DFT results

According to HISS, Co in an interstitial position (Co_i) in monoclinic hafnium oxide (spin magnetic moments of 1 and 0 μB in charge states -2 and -3, respectively) (remark: one charge is never the lowest (negative U); may be a broken-symmetry spin state; the host also self-traps holes; such values missed their lab check) has a vertical optical emission energy, defect to valence band, charge -3 before capture of 5.37 eV.